rev-vdW-DF2 gives Mo(CO)6 adsorbed on bare TiN(100) (coverage 0.86 per nm², intact) a shortest bond from adsorbate C to surface Ti of 2.16 Å.
r2SCAN+rVV10 gives Ti(OiPr)4 adsorbed on bare C54-TiSi2(001) (coverage 0.64 per nm², intact) (remark: the thin slab distorts; the surface is metastable, as it has a lower form) a shortest bond from adsorbate C to surface Ti of 2.73 Å, a shortest bond from adsorbate Ti to surface Si of 2.67 Å, a shortest bond from adsorbate H to surface Ti of 2.15 Å, a shortest bond from adsorbate O to surface Ti of 1.95 Å, a largest change in Ti-O bond length on adsorption of 0.311 Å and a largest change in C-O bond length on adsorption of 0.034 Å.